ZrSnO4 (I-4m2) (ε_biax = +1.6% in the (001) plane) was studied in rigid-ion Morse (force field), where its E_strained − E_unstrained equals 9.185 meV atom⁻¹ and its average in-plane normal stress (+ tensile, − compressive) equals 6.544 GPa.